DFT results

L12 PdAu3 in Pm-3m, neutral B interstitial defect, cell size N_atoms = 32
functional: DFT-PBEsol
largest shift of a host atom: 0.130 Å

ordered InSb0.75As0.25 in P-43m, neutral Cu interstitial defect, cell size N_atoms = 32
functional: DFT-PBEsol
largest shift of a host atom: 0.060 Å

ordered In0.5Ga0.5N in P-4m2, neutral N self-interstitial, cell size N_atoms = 32
functional: DFT-PBEsol
largest shift of a host atom: 0.730 Å

ordered MoS1.5Se0.5 in P3m1, neutral O interstitial defect, cell size N_atoms = 24
functional: PBE+D3(BJ)
largest shift of a host atom: 1.497 Å

ordered SnS1.5Se0.5 in Imm2, neutral Li interstitial defect, cell size N_atoms = 24
functional: DFT-PBEsol
largest shift of a host atom: 0.079 Å

Li3PS2Se2 in P-421m, neutral S vacancy, cell size N_atoms = 32
functional: DFT-PBE
largest shift of a host atom: 0.708 Å

NbMoN2 in P-6m2, neutral H interstitial, 36-atom cell
functional: DFT-PBEsol
largest shift of a host atom: 0.062 Å

InBP2 in R3m, neutral P self-interstitial, cell size N_atoms = 28
functional: DFT (LDA)
largest shift of a host atom: 1.768 Å

ordered Hf0.25Zr0.75O2 in I-42m, neutral H interstitial defect, cell size N_atoms = 24
functional: DFT-r2SCAN
largest shift of a host atom: 0.499 Å

Hf6O in P-31c, neutral O interstitial, 42-atom cell
functional: DFT-r2SCAN
largest shift of a host atom: 0.015 Å

MgMn3F8 in Immm, neutral O interstitial defect, cell size N_atoms = 24
functional: DFT-PBE
largest shift of a host atom: 1.471 Å

tantalum carbide in P3m1, neutral Ta self-interstitial, cell size N_atoms = 30
functional: DFT-PBE
largest shift of a host atom: 0.431 Å

ordered Mg0.5Zn0.5SnO3 in R3, neutral Sn self-interstitial, cell size N_atoms = 40
functional: DFT-PBE
largest shift of a host atom: 1.216 Å

ordered HfSn0.25Ge0.25Si0.5O4 in P-4m2, neutral O self-interstitial, cell size N_atoms = 24
functional: DFT-PBEsol
largest shift of a host atom: 0.771 Å

CuHfTiSb3 in Pmm2, neutral H interstitial defect, cell size N_atoms = 24
functional: DFT-PBEsol
largest shift of a host atom: 0.081 Å

orthorhombic MgSiN2 in Pna21, neutral Si interstitial, 32-atom cell
functional: DFT-r2SCAN
largest shift of a host atom: 0.914 Å

Sc2InGaO6 in P-3m1, neutral Ga interstitial, 30-atom cell
functional: DFT-PBE
largest shift of a host atom: 1.132 Å

indium antimonide, neutral In self-interstitial, cell size N_atoms = 32
functional: DFT-PBEsol
largest shift of a host atom: 0.223 Å

α-cristobalite silica, neutral H interstitial defect, cell size N_atoms = 24
functional: DFT-PBE
largest shift of a host atom: 0.033 Å

In3Ga2AlN6 in Cm, neutral Ga self-interstitial, cell size N_atoms = 36
functional: DFT-r2SCAN
largest shift of a host atom: 0.262 Å

NbZrO4 in P-4m2, neutral O vacancy (4-fold site), -2.4% biaxial strain in the (001) plane, 24-atom supercell
functional: DFT-PBEsol
largest shift of a host atom: 0.405 Å

CaZn2P2 in P-3m1, neutral H interstitial defect, cell size N_atoms = 30
functional: DFT-PBEsol
largest shift of a host atom: 0.531 Å

hexagonal close-packed nickel, neutral O interstitial defect, cell size N_atoms = 36
functional: DFT-PBE
largest shift of a host atom: 0.145 Å

Ga2InN3 in P-3m1, neutral F interstitial defect, cell size N_atoms = 24
functional: DFT-PBEsol
largest shift of a host atom: 0.753 Å